bare tungsten(110), full inhibitor layer of imidazole (bound by imidazole → C3H3N2* + ½ H2), in-plane cell area 1.48 nm², areal density of 6.1 molecules/nm² by RPBE//r²SCAN+rVV10 (remark: r2SCAN+rVV10 missed its lab check on layers' densities and losses) → mean ΔE_rxn per molecule -0.30 eV, adsorption reaction energy of the weakest-bound molecule in the layer (negative = exothermic) 0.66 eV
amorphous Al2O3 with 7.2 OH per nm², full inhibitor layer of aniline (bound by aniline + OH* → C6H6N* + H2O), 1.11 nm² cell, 4.5 molecules per nm² by ωB97M-V//r²SCAN+rVV10 (remark: r2SCAN+rVV10 missed its lab check on layers' densities and losses; one patch of a glass that a learned potential made; the full layer is unfavourable at 200 °C and 100 Pa; the slab has a lower form) → mean ΔE_rxn per molecule 0.22 eV, adsorption reaction energy of the weakest-bound molecule in the layer (negative = exothermic) 0.22 eV
bare molybdenum(110), full inhibitor layer of C6H6 (bound by C6H6 → C6H5* + ½ H2), in-plane cell area 1.54 nm², areal density of 2.6 molecules/nm² by r²SCAN+rVV10 (remark: this method missed its lab check on layers' densities and losses) → mean ΔE_rxn per molecule -1.84 eV, adsorption reaction energy of the weakest-bound molecule in the layer (negative = exothermic) -1.66 eV
a-SiO2 with a surface OH coverage of 4.1 per nm², full inhibitor layer of benzoic acid (bound by PhCOOH + OH* → C7H5O2* + H2O), in-plane cell area 1.45 nm², areal density of 3.4 molecules/nm² by ωB97M-V//r²SCAN+rVV10 (remark: r2SCAN+rVV10 missed its lab check on layers' densities and losses; one patch of a glass that a learned potential made; the slab has a lower form) → mean ΔE_rxn per molecule -0.15 eV, adsorption reaction energy of the weakest-bound molecule in the layer (negative = exothermic) -0.03 eV